Calculated properties

compound  symmetry  case  theory  work function [eV]
BHf$_3$N$_2$  #71  (010)-oriented surface, outermost layer BHf3N2, subsurface BHf3N2  DFT (r2SCAN)  3.11
Ca-La-Ag-Al compound Ca$_2$LaAg$_2$Al$_7$  #166  (10$\bar{1}$1)-oriented surface, outermost layer Ca, subsurface Al  DFT (r2SCAN)  3.04
ScRuGe2  Pbam  (010) surface, ending in 2 Ge over 2 Sc  DFT (r2SCAN)  3.68
hafnium palladium phosphide Hf$_3$Pd$_4$P$_3$  #62  (101)-oriented surface, outermost layer P, subsurface Pd and Hf  DFT (r2SCAN)  4.29
titanium aluminum carbide Ti$_2$AlC  #160  (0001)-oriented surface, outermost layer Ti, subsurface C  DFT (r2SCAN)  4.73
Ba$_2$Mn$_3$O$_2$Sb$_2$  #139  (001)-oriented surface, outermost layer a half layer of Ba, subsurface MnO$_2$  DFT (r2SCAN)  1.92
Cu$_4$NiS$_7$Si$_2$  #1  (1$\bar{2}$1)-oriented surface, outermost layer 2 S (out of 7 S), subsurface Cu$_4$NiSi$_2$  DFT (r2SCAN)  6.58
Mg-Zr-Ti compound MgZr$_2$Ti  #123  (101)-oriented surface, outermost layer a half layer of Ti, subsurface Zr  DFT (r2SCAN)  3.62